Simulation summary

orthorhombic niobium disulfide (NbS2) (Fmm2, #42) by vdW-DF-cx → density of electronic states g(E) within roughly 0.2 eV on either side of the Fermi level 0.916 states/eV per atom, Fermi-surface average of vF 2.384 10⁵ m/s